DFT results

RPBE//r2SCAN+rVV10 run on Ru(10-10) at a terrace loading of 1.1 F/nm², etch step *Ru + *F → RuF(g) (the Ru is an adatom, and takes F from the terrace), A = 0.92 nm² per surface cell (remark: not checked against measurements; its electronic state is in doubt; r2SCAN+rVV10's magnetism here may be an artefact) finished: energy change of the surface reaction up to the adsorbed products, without desorption = 0.16 eV, E_rxn to the adsorbed product (lowest-energy configuration found) = -0.49 eV